Co substituting for Al at the Σ5 (310)[001] symmetric tilt grain boundary in CsCl-type NiAl, 1.29 solute atoms per nm² by r2SCAN meta-GGA (remark: not checked against measurements) => E<sub>seg</sub> (best site, relative to the matching site in bulk NiAl, negative if bound) -0.36 eV